Simulation summary

Within DFT (PBEsol), substitutional B on the S site (6-fold site) in Nb3 S4 in P63/m (1 in every 16 substituted) is found to have a substitution energy of 2.15 eV.
Substitutional Pb on the Au site in B11 TiAu (1 in every 16 substituted) was studied in PET-OMAD-S (machine-learned potential), where its substitution energy equals 1.55 eV.
Substitutional Ir on the Si site in B20 NiSi (1 in every 16 substituted) was studied in DFT (r2SCAN), where its substitution energy equals -1.54 eV.
Within DFT (r2SCAN), Bi substituting for Y (site 2 of 2) in Y3SnTe2 in C2/m (1 in 15) is found to have a substitution energy of 2.83 eV.
Within mBEEF, substitutional Si on the C site in C1 In2 La6 O1 in Fm-3m (1 in every 4 substituted) (remark: doubtful: it includes the strain energy of another functional's geometry) is found to have a substitution energy of 1.24 eV.
Substitutional W on the Hf site (14-fold site) in Al2 Cu3 Hf2 Ni1 in P3m1 (1 in every 8 substituted) was studied in hybrid DFT (HSE06), where its substitution energy equals 2.54 eV.
Within DFT (r2SCAN), substitutional Ge on the In site (site 1 of 2) in bixbyite In2O3 in Ia-3 (1 in every 16 substituted) (remark: doubtful) is found to have a substitution energy of 1.07 eV.
Within BEEF-vdW, substitutional In on the Ir site in Al3 Cu1 Hf3 Ir2 in P31m (1 in every 6 substituted) is found to have a substitution energy of 2.91 eV.
Within DFT (PBEsol), substitutional Si on the C site in C1 N3 Nb3 Ti1 in Pm-3m (1 in every 4 substituted) is found to have a substitution energy of 4.14 eV.
Within DFT (PBEsol), substitutional Hf on the Mg site in chalcopyrite MgGeP2 (1 in every 8 substituted) (remark: doubtful) is found to have a substitution energy of 1.19 eV.
Substitutional Bi on the Sb site in Au1 Hf3 Sb2 Zr3 in P31m (1 in every 6 substituted) was studied in MS0 (remark: doubtful: it includes the strain energy of another functional's geometry), where its substitution energy equals 0.90 eV.
Substitutional Sn on the Sb site in In1 Sb1 in P3m1 (1 in every 18 substituted) was studied in DFT (PBEsol) (remark: doubtful), where its substitution energy equals 0.61 eV.